Calculated properties

Calculations on CuZnVO$_{4}$ (R3) (temperature: 300) with Boltzmann equation in PBEsol yield an average lattice thermal conductivity at room temperature from the Boltzmann transport equation (PBEsol) of 0.79 W/mK, a PBEsol Boltzmann-transport lattice thermal conductivity κ$_{l}$ along the lowest-κ direction at room temperature of 0.68 W/mK, a κ$_{L}$,max/κ$_{L}$,min at room temperature from the PBEsol phonon BTE of 1.49, a mean relative phonon linewidth at room temperature (BTE, PBEsol) of 6.95 % and a relative contribution of phonon coherences to the lattice thermal conductivity at room temperature (BTE, PBEsol) of 54.61 %.

Calculations on 3C-AlN (temperature: 300, grain: 20) with Boltzmann equation in PBEsol yield an average lattice thermal conductivity at room temperature from the Boltzmann transport equation (PBEsol) of 288.79 W/mK, a PBEsol Boltzmann-transport lattice thermal conductivity κ$_{l}$ along the lowest-κ direction at room temperature of 288.79 W/mK, a κ$_{L}$,max/κ$_{L}$,min at room temperature from the PBEsol phonon BTE of 1.00, a mean relative phonon linewidth at room temperature (BTE, PBEsol) of 0.19 %, a relative contribution of phonon coherences to the lattice thermal conductivity at room temperature (BTE, PBEsol) of 0.52 % and an orientation-averaged lattice thermal conductivity κ$_{lat}$ including grain-boundary scattering (d = 20 nm, T = 300 K, PBEsol-BTE) of 38.14 W/mK. In the lab, AlN (phase not stated) shows a thermal conductivity of 181 W/(m K) (ceramic, sintered with 8% YF3, yttrium aluminate second phase).